Calculated properties

| Compound | Space group | Theory | Calculated density [g/cm3] | Mean NN distance [Å] | Unit-cell parameter a [Å] | c [Å] | Average distance from the Br site to its 2 nearest neighbors [Å] |
|---|---|---|---|---|---|---|---|
| BiSc2O4Br | P4/mmm, no. 123 | DFT-PBEsol | 5.108 | 2.171 | 3.888 | 9.523 | 2.619 |